DFT results

Compound  Symmetry  Case  Functional  Remark  Result  experiment
Th2BiO2I  P4mm  -  MACE-MPA-0 (machine-learned potential)  without LO-TO splitting  top optical phonon 326 cm-1  -
SrGaGeH  #156  (10-10) biaxial strain, ε = +1%  PET-OMat-S+D3(BJ) (machine-learned potential)  -  volume 19.0 Å³/atom  -
CrMoN2  #194  (0001) biaxial strain, ε = +2.4%  DFT-r2SCAN  -  density of states within about 0.2 eV of the Fermi level 0.673 states/eV per atom; energy relative to the unstrained cell 19.65 meV/atom; mean in-plane stress, positive in tension 14.53 GPa  -
hafnium tetrafluoride (HfF4)  #13  -  GLLB-SC  -  calculated band gap 10.72 eV  -
LiFeHf2O6  #38  -  DFT-r2SCAN  not the ground state; doubtful  calculated band gap 1.21 eV  -
rock-salt zinc oxide  #225  -  HSE06@PBE  -  calculated smallest direct gap 3.587 eV  ZnO (hexagonal, P63mc): band gap 3.3 eV
Ag2SnWO6  #148  -  PET-OMat-S (machine-learned potential)  -  shear modulus (Hill average) 69.80 GPa; Young's modulus (Hill average) 183.1 GPa; Poisson's ratio (Hill average) 0.312; longitudinal speed of sound in a polycrystal 5.588 km/s; transverse speed of sound in a polycrystal 2.924 km/s; elastic Debye temperature 419.6 K  -
CdZnTe2  #156  at 3 gigapascals  DFT-PBEsol  -  volume 29.2 Å³/atom  -
InSbSeTe2  -  two-dimensional (2D) nanosheet  DFT-PBE  -  mean distance to the nearest neighbour 2.949 Å; height between the outermost atoms 6.828 Å; lattice constant a 4.225 Å; mean distance from the In site to its 6 nearest neighbours 2.948 Å  -
VFe2Si  #225  -  WC  -  density of states within about 0.2 eV of the Fermi level 0.936 states/eV per atom; mean Fermi velocity 1.620 10⁵ m/s; spin polarisation near the Fermi level 81.17 %; largest spin moment on one atom 0.454 μB  -
Mg2TiGeO6  #146  -  rigid-ion Morse (force field)  -  elastic constant C44 59.91 GPa; Poisson's ratio (Hill average) 0.292; longitudinal speed of sound in a polycrystal 8.191 km/s; transverse speed of sound in a polycrystal 4.437 km/s; elastic Debye temperature 678.8 K  -
antiperovskite Ca3SnO  -  -  DFT-HSE06  -  calculated band gap 0.44 eV  -
OsSbSe  P21/c  -  DFT-HSE06  -  calculated smallest direct gap 2.059 eV  -
tin dioxide (SnO2)  -  two-dimensional (2D) nanosheet  PBE0@PBE  -  calculated band gap 5.11 eV  -
TiHf2ZrSi4  #47  -  PET-OMat-S (machine-learned potential)  -  volume 17.2 Å³/atom  -
InAl2Sb3  P3m1  at 3 GPa  MACE-MPA-0+D3(BJ) (machine-learned potential)  -  lowest optical phonon at the zone centre (negative if imaginary) 32.49 cm⁻¹  -